Calculated properties

According to r2SCAN+rVV10, CPN$_3$ (P2$_1$2$_1$2$_1$) has a magnetic moment per atom of 0.00 μ_B/atom.